Calculated properties

* an extra Y atom in porous organosilicate glass (SiCOH) with two methyl groups to three Si, charge 0, mean over cells' lowest sites: PBEsol on r²SCAN geometries (remark: not checked against measurements; the glass is a bond-switching model) solution energy (against bulk Y) 0.76 eV, solution energy (against a free Y atom) -3.85 eV